Simulation summary

| Compound | Space group | Functional | Density of states at the Fermi level [per eV per atom] |
|---|---|---|---|
| Ga₃Cu₄NiY₂ | P4̄m2, no. 115 | r2SCAN meta-GGA | 0.60 |
| GaIrRuV | F4̄3m, no. 216 | r2SCAN meta-GGA | 0.68 |